| compound | method | remark | activation energy (Ea) relative to the adsorbed reactant state [eV] |
|---|---|---|---|
| the reaction CCHCHC(CC)CC* → CCHCHCCC* + C2* on Ru(10-11) | RPBE//rev-vdW-DF2 | the barrier may be far too high, as the path may not begin at the reactant's lowest pose | 1.08 |